DFT results

Formula & Space group & Functional & Remark & Result \\
\hline
C₁₁H₂₀Cl₃GaN₂ & P1̄ & r2SCAN+rVV10 & - & energy of formation -0.29 eV/atom \\
NaY2SbO6 & R3 & r2SCAN & - & mean electron mass 0.57 m_e \\
NiV2Te5 & Cmcm & r2SCAN+rVV10 & - & resistivity times mean free path along worst axis 72.7 ×10⁻¹⁶ Ω m² \\
Au2 Bi1 Pd9 & P4/mmm & r2SCAN & - & absorption of a small sphere in water (400 to 700 nm) 17 μm²/μm³; absorption of a small sphere in water (700 to 1350 nm) 3.6 μm²/μm³ \\
Nb4PtC2 & Cmcm & r2SCAN & - & volume 14.2 Å³/atom \\
KBaInBr6 & P-31c & r2SCAN+rVV10 & - & field gradient Vzz (Br) 24.0 ×10²¹ V/m²; field gradient's asymmetry (Br) 0.36; quadrupole coupling size (Br) 179 MHz; highest NQR line (Br) 91.5 MHz \\
F4 Hg1 Li1 Rb1 & P2₁/m & r2SCAN shifted to the HSE06 gap & - & refractive index at long wavelengths 1.55; electronic permittivity 2.40; refractive index at 589 nm 1.57; birefringence at long wavelengths 0.025; birefringence at 589 nm 0.026; Abbe number 47 \\
Cr1 O8 P2 Sr1 & C2/m & r2SCAN+U & - & electrons per atom (filled shells, Cr 3d) 3.9; band centre from the valence band top (filled shells, Cr 3d) -3.27 eV; electrons per atom (filled shells, P 3p) 1.0; band centre from the valence band top (filled shells, P 3p) -5.33 eV; electrons per atom (filled shells, O 2p) 5.0; band centre from the valence band top (filled shells, O 2p) -3.17 eV \\
Pd1 Pt2 Rh4 & R3̄m & r2SCAN & - & colour CIELAB (L*) 92; colour CIELAB (a*) 0.00; colour CIELAB (b*) 3; colour CIELAB (C*) 3 \\
H5 K3 Zn1 & I4/mcm & r2SCAN & - & distance to the next valence band 0.42 eV \\
C₁₄H₉Cl₂NO₅ & P1̄ & r2SCAN+rVV10 & - & nearest neighbours (C–H) 1.08 Å; nearest neighbours (C–O) 1.21 Å; nearest neighbours (O–N) 1.23 Å; nearest neighbours (C–C) 1.38 Å; nearest neighbours (C–Cl) 1.72 Å \\
K3TbCl6 & P21/c & r2SCAN+rVV10 shifted to the HSE06 gap & 4f levels left out & onset of direct absorption at 1 per μm 6.96 eV; theoretical onset above band gap 0.02 eV; onset of direct absorption at 10 per μm 7.07 eV; direct absorption at 589 nm 0.00 per μm; efficiency of an ideal solar cell 0.5 μm thick by direct absorption 0.0 % \\